Calculated properties

| compound | symmetry | system | theory | E_f [eV] |
|---|---|---|---|---|
| intermetallic Ta7Ir | Pm-3, #200 | neutral antisite Ta on the Ir sublattice, 32-atom supercell, Ir-rich conditions | SevenNet-l3i5 (machine-learned potential) | 2.1 |